DFT results

PBEsol run on ZrTiSb in I4mm, #107 finished: ΔH_f = -0.52 eV/atom
HSE06 run on PdPtSi in F-43m, #216 (remark: doubtful: it includes the strain energy of another functional's geometry) finished: ΔH_f = -0.82 eV/atom
r²SCAN run on GaMg2AgSe4 in I-42m, #121 finished: ΔH_f = -1.00 eV/atom
r²SCAN run on Mg3SnSeTe3 in Pmm2, #25 finished: ΔH_f = -0.83 eV/atom
r²SCAN run on Ga5AlP6 in C222 finished: ΔH_f = -0.56 eV/atom
PET-OMat-S (machine-learned potential) run on SnCuNiRh in F-43m, #216 finished: ΔH_f = -0.20 eV/atom
PBEsol run on CuCoW2 in Pmm2, #25 finished: ΔH_f = 0.19 eV/atom
vdW-DF run on HfK2I6 in R-3, #148 finished: ΔH_f = -1.60 eV/atom
RPA@PBEsol run on VSTe in P-6m2, #187 (remark: doubtful: it includes the strain energy of another functional's geometry) finished: ΔH_f = -0.64 eV/atom
OFR2 run on WMoSi2C4 in P3m1 finished: ΔH_f = 0.14 eV/atom
r2SCAN-L run on CdPb6S7 in I4/mmm, #139 finished: ΔH_f = -0.70 eV/atom
PBEsol run on RuMn2Si in F-43m, #216 (remark: doubtful) finished: ΔH_f = -0.42 eV/atom
r²SCAN run on Al4P2BiSb in P-4m2, #115 finished: ΔH_f = -0.35 eV/atom
PET-OMAD-S (machine-learned potential) run on CdZnBeS2Se in P21, #4 finished: ΔH_f = -0.79 eV/atom
rev-vdW-DF2 run on W3HfB4 in Pmm2, #25 (remark: doubtful: it includes the strain energy of another functional's geometry) finished: ΔH_f = -0.55 eV/atom
SCAN run on BiTa2Li3O9 in P-3m1, #164 (remark: doubtful: it includes the strain energy of another functional's geometry) finished: ΔH_f = -2.20 eV/atom
PET-OMat-S+D3(BJ) (machine-learned potential) run on Mg2CaI6 in C2/m finished: ΔH_f = -1.56 eV/atom
r²SCAN run on Fe6Ga3Al2V in Immm (remark: doubtful: it relaxed to a cell whose proportions differ from the given one's by over 8%) finished: ΔH_f = -0.06 eV/atom
MACE-MPA-0 (machine-learned potential) run on NbCo5 in Cmmm finished: ΔH_f = -0.05 eV/atom
r²SCAN run on Ca5SSe4 in Immm, #71 finished: ΔH_f = -2.35 eV/atom
HSE06 run on SnPt2ZrCa in I-4m2, #119 finished: ΔH_f = -0.96 eV/atom
PET-OMAD-S (machine-learned potential) run on Al2CuIrW2 in F222, #22 finished: ΔH_f = -0.08 eV/atom
PBEsol run on SnLi2GeSe2S2 in Fmm2, #42 finished: ΔH_f = -0.74 eV/atom
MACE-MPA-0 (machine-learned potential) run on Y3CoAl3Sn2 in P-62m finished: ΔH_f = -0.61 eV/atom